{"formula": "Ti₂Ru₂Si", "sg": "R3m, rhombohedral", "xc": "DFT (r2SCAN)", "enthalpy of formation [eV per atom]": -0.79}